{"compound": "amorphous SiO₂ surface with an OH density of 4.1 nm⁻²", "system": "reaction O-H* + SiPh(OMe)3 → O-Si(OMe)3* + C6H6 (first ligand exchange), in-plane supercell area 1.45 nm²", "method": "HSE06-D3(BJ)//r²SCAN+rVV10", "remark": "r2SCAN+rVV10 missed its lab check on barriers; one patch of a glass that a learned potential made", "activation barrier (from the adsorbed state) [eV]": 1.90, "transition-state energy (relative to the separated reactants) [eV]": 0.28, "reverse barrier (from the adsorbed products) [eV]": 2.55, "overall barrier (largest rise from any state to a later one, desorption included) [eV]": 1.90}
{"compound": "gas-phase reaction Al(CH3CH(CH2)CH3)2(iPr-amd) → Al(CH3CH(CH2)CH3)(iPr-amd)(CH3) + CH3CHCH2", "system": "iPr-amd: N,N'-diisopropylacetamidinate", "method": "optB88-vdW//PBE0-D3(BJ)", "remark": "not checked against measurements", "reaction enthalpy at 298 K [kJ/mol]": 75.7}
{"compound": "interstitial O near the interface of amorphous Al2O3 on amorphous InGaZnO4", "system": "1.5 Å into the amorphous InGaZnO4 from interface 1, bonded to 1 O at charge +2, bonded to 1 Al + 1 Ga at charge -2", "method": "HSE", "remark": "one site in one model; one charge is only metastable; the glass itself may hold the carrier; includes a wider rearrangement of the stack; the defect moves or rebonds away from this site; not converged with the cell's size; its depth differs with its charge; this method missed its lab check; includes rebonding", "mass-weighted displacement ΔQ between the charge states (-1/-2) [amu^½ Å]": 24.7}
{"compound": "N(CH3)3 adsorbed on Rh(111) precovered with 9.9 AlCl per nm²", "system": "1.01 nm² cell", "method": "optB88-vdW//rev-vdW-DF2", "remark": "the same calculation in rev-vdW-DF2 missed its lab check on clean surfaces; it binds differently on the clean surface", "change in adsorption energy from the clean surface (positive if weaker) [eV]": 0.89}
{"compound": "beta-Ga₂O₃", "system": "W substituting for Ga, octahedrally coordinated Ga site, q = +3, defect density 1e20 cm⁻³, without phonon-carrier scattering, orientation-averaged", "method": "HSE06 (partly with r²SCAN force constants) + T-matrix and Boltzmann transport", "remark": "the same calculation in r2SCAN missed its lab check on dopants that give free carriers; the defect's scattering is probably a little low; the change in the bonds probably reaches beyond the atoms calculated", "lattice thermal conductivity at 200 K [W/(m K)]": 13.0, "lattice thermal conductivity at 400 K [W/(m K)]": 7.70, "lattice thermal conductivity at 600 K [W/(m K)]": 5.66}
{"compound": "zinc-blende AlAs", "system": "Pb substituting for Al", "method": "HSE", "remark": "a lower state may be missing; a further charge may be stable; this method missed its lab check", "highest stable charge [e]": 1, "lowest stable charge [e]": -1}
{"compound": "initially bare TiN(100), then modified (N replaced by 2 O: 1.4 per nm²)", "system": "recoil ejection of O from the surface, PKA: outermost O with 1 O–Ti bond to the surface, direction: outward normal, cell: 0.71 nm², temperature: 0 K", "method": "r²SCAN+rVV10 on r²SCAN geometries", "remark": "not checked against measurements", "frozen-atom removal energy (to take neutral O far away with every atom frozen) [eV]": 7.53}
{"compound": "the aqueous oxidation of the Si-Si bond of SiF-Si under the dimer of a nine-atom cage cut from Si(100) and capped with H (a cluster model of silicon) by peracetic acid", "system": "3 further explicit waters, etchant at 1 mol/L, multistep oxidation", "method": "ωB97M-V/SMD//B3LYP-D4", "remark": "this method missed its lab check", "electronic energy of the reactant complex relative to the separated reactants [kJ/mol]": -31.8, "electronic energy of the first transition state relative to the separated reactants (Si-O forms and H transfer) [kJ/mol]": 5.4, "electronic energy of the intermediate relative to the separated reactants (adduct) [kJ/mol]": 1.2, "electronic energy of the second transition state relative to the separated reactants (Si-O forms, Si-Si breaks, O-O breaks and H transfer) [kJ/mol]": 18.9, "electronic energy of the product complex relative to the separated reactants [kJ/mol]": -554.9}